Calculated properties

According to DFT-r2SCAN, a neutral Mg vacancy in CeMgNi4 in F-43m (Mg-rich) has a defect formation energy of 0.72 eV.
According to DFT-r2SCAN, neutral Va_Ge in BaCo₂Ge₂ in I4/mmm (Ge-rich) has a defect formation energy of 2.52 eV.
At the DFT-r2SCAN level, neutral Va_Cu in brannerite-type CuV₂O₆ in C2/m (Cu-rich) shows a defect formation energy of 4.08 eV.
At the DFT-r2SCAN level, neutral Va_Ir in RuIrO₄ in Cmmm (Ir-rich) shows a defect formation energy of 4.01 eV.